Simulation summary

With GGA-PBEsol, we obtain for the (211) surface of tetragonal Sc2AlSi2 (P4/mbm, #127) a surface energy of 1.5 J m-2.
With r²SCAN+rVV10, we obtain for Rb3AsTe3 (C2/c) (temperature: 300) a maximum directional lattice thermal conductivity at 300 K from the Boltzmann transport equation with r2SCAN of 0.34 W m-1 K-1, an average lattice thermal conductivity κL at 300 K without isotope scattering (Boltzmann transport equation, r2SCAN) of 0.29 W m-1 K-1, a four-phonon contribution to the total scattering rate of heat-carrying phonons at 300 K (BTE, r2SCAN) of 13.0 %, a phonon mean free path at 50% cumulative lattice thermal conductivity at 300 K (BTE, r2SCAN) of 6.9 nm, a r2SCAN phonon thermal conductivity in the a direction at 300 K from Boltzmann transport theory of 0.30 W m-1 K-1 and a r2SCAN lattice thermal conductivity κL in the b direction at 300 K from the phonon Boltzmann equation of 0.25 W m-1 K-1.
Calculations on monoclinic ZnAl2ZrN4 (Pc, #7) with r²SCAN yield a heat of formation of -1.3 eV per atom.
With r²SCAN with independent particles and HSE06's gap, where absorption reaches 1 per μm, we obtain for trigonal In2GaSiSe3 (P-3m1, #164) an absorption onset (α = 1 μm⁻¹) of 1.34 eV.